CsSe4TlY2 [#187]; DFT (LDA); calculated band gap 1.29 eV
InGa2NAs2 [Imm2]; PET-OMAD-S (machine-learned potential); E_form -0.10 eV/atom